Calculated properties

Crystal; Space group; Case; Method; Remark; Result
Ca3YZr2N6; C2/m; -; MVS; -; density of states N(E) averaged over approximately E_F ± 0.4 eV 0.560 states/eV per atom
AlGaGeO5; Cmc2_1; -; r2SCAN meta-GGA; -; electron effective mass m* 0.34 mₑ
BaAu4Bi; F-43m; silver on the gold site (Ag_Au), 1 out of 16; optPBE-vdW; doubtful: it includes the strain energy of another functional's geometry; substitution energy E_sub 0.11 eV
Mg3S2Se; Cc; neutral antisite selenium on the sulfur sublattice (Se_S) (site 2 of 2), 72-atom simulation cell; r2SCAN meta-GGA; -; "calculated largest E_g near the Fermi energy 3.726 eV; calculated electronic gap between occupied and empty levels 3.726 eV"
In3N2P; P1; sulfur on the nitrogen site (S_N) (site 2 of 4), 1 out of 16; DFT-LDA; doubtful: it includes the strain energy of another functional's geometry; substitution energy E_sub -0.74 eV
Ti6ZnBi; P-6m2; lead on the bismuth site (Pb_Bi), 1 out of 6; N12; doubtful: the average over energy may be far from the value at the Fermi level itself, and can even change the other way; density of states N(E) averaged over approximately E_F ± 0.4 eV 1.305 states/eV per atom
Ti2Te; I4/mmm; (110) surface, 12.3 Å slab; HISS; -; E_vac − E_F 3.53 eV
ordered CoGa0.25Al0.75; Pmmm; germanium on the aluminum site (Ge_Al) (site 2 of 2), 1 out of 12; HSE06 hybrid DFT; doubtful: it includes the strain energy of another functional's geometry; substitution energy E_sub 1.53 eV